Calculated properties

a mean-field microkinetic model on r2SCAN+rVV10//rev-vdW-DF2 (worse than guessing on published processes) predicts that deposition of platinum on Pt(111) by thermal ALD cycles of Pt(CH3)2(1,5-C8H12)/H2O2 (doses: 10 Pa for 2 s then 100 Pa for 10 s, with 5 s purges, cod: 1,5-cyclooctadiene) (remark: this model missed its lab check; the precursor already loosens a ligand as it lands; the model has no sink for the precursor's carbon, so any that stays limits growth; saturation is unsure, as dense layers rebuild the surface; self-limited growth) has a net GPC (Pt, 300 °C) of 2.5 atoms/nm² and a net GPC (Pt, 400 °C) of 2.6 atoms/nm².

DFT (r2SCAN) predicts that migration of the Ga interstitial in titanium diboride in P6/mmm has a Bader atomic charge of gallium in the transition-state configuration of 0.06 e, a magnetic moment of Ga at the transition state of 0 Bohr magnetons, a relaxation volume ΔV_rel at the transition state of 20.3 Å³, a shortest Ga-B interatomic distance at the saddle point of 1.94 Å and a shortest Ga-Ti interatomic distance at the saddle point of 2.13 Å.

DFT (r2SCAN) predicts that migration of the Na interstitial in Ta5N6 in P6_3/mcm (remark: not checked against measurements; the ideal crystal is unstable in this method; a lower path may be missing; may be a little too low, as the path may rely on the cell's periodic images) has an in-plane migration barrier, (001) plane of 4.97 eV, an upper bound on the 3D migration barrier of 8.60 eV and a formation energy of the highest transition state for Na migration, referenced to bulk Na of 5.33 eV.

r2SCAN+rVV10//rev-vdW-DF2 gives the dissociation of adsorbed SiH2I2 into adsorbed SiH2I and I on the Si-terminated C54-TiSi2(111) surface precovered with 10.3 CH3/nm² (1.36 nm² of surface per periodic cell) (remark: the same calculation in rev-vdW-DF2 missed its lab check on clean surfaces' barriers; the surface itself rearranges; the layer rearranges into a lower form than its reference; the layer has a lower arrangement that the search missed; counts from the reactant's rearranged layer; may include a further rebuilding of the surface; the barrier may be too low, as DFT didn't follow the whole path) an Ea from the adsorbed reactant of 1.76 eV.

DD-PBE0 on HSE06 geometries gives the Ca-Zn pair (Ca_Ga–Zn_Ga) in monoclinic gallia (charge -1, spin 1/2, on the Ga site with 4 O at a mean 1.84 Å and the Ga site with 6 O at a mean 2.00 Å, about C1 symmetry, nucleus: Ca with 6 O at 2.18 to 2.32 Å, part of the defect, 2.24 Å from the atom with the most spin) (remark: the isotropic part lacks core polarization) an A_iso(⁴³Ca) of 3.01 MHz and an anisotropic ⁴³Ca hyperfine constant b (A∥ = a + 2b) of -0.18 MHz.

r2SCAN ΔSCF on HSE06 geometries gives an O atom (bonded to 1 Si at 1.60 Å and 1 Hf at 2.05 Å with an angle of 99°; 4.5 Å from the defect's centre; 0.9 Å into the amorphous SiO2 from the interface) at an O vacancy (charge -2; 0.4 Å into the orthorhombic Hf0.5Zr0.5O2 from the interface) in a stack of (100)-oriented orthorhombic Hf0.5Zr0.5O2 on amorphous SiO2 (remark: atoms' shifts narrowly missed their lab check; one small model of the interface; the alloy is an ordered stand-in; includes this model's interface dipole) an O 1s core-level binding energy shift, referenced to the mean line inside orthorhombic Hf0.5Zr0.5O2 without the defect of -0.83 eV.

RPBE gives Ta diffusion along the Mo(110)/β-Si3N4(0001) coincidence interface (lattices matched 15:2 by surface cells, in-plane rotation 19.5°, Si3N4 lattice strained to fit by 3.6% and 1.5%) (remark: the same calculation in r2SCAN missed its lab check; an idealized interface) a substitutional Ta energy relative to the most stable Ta site there of 0.00 eV, a relative energy of the substitutional Ta–vacancy pair on Mo sites, referenced to the most stable Ta state there of 0.70 eV and an energy penalty for Ta as an interstitial or interstitialcy relative to its most stable state there of 1.00 eV.

DFT (r2SCAN) predicts that an O atom (bonded to 1 In and 2 Ga; 2.67 Å from the defect) at interstitial H (charge -1; as H on metal; nearest metals In at 1.8 Å, In at 2.0 Å, Ga at 2.8 Å, Ga at 2.8 Å and In at 3.2 Å) in amorphous In-Ga mixed oxide with a molar In-to-Ga ratio of 1:5 (remark: not checked against measurements; a learned potential made the glass; usually not the lowest form at this charge; includes a lasting rearrangement of the glass; without the cell's charged background, about 0.2 eV higher per unit of positive charge; with the core hole its sign may differ) has an initial-state ΔBE(O 1s) vs. the O mean in the defect-free film of 0.12 eV and an initial-state oxygen 1s core-electron binding energy minus that of the same atom without the defect of 0.35 eV.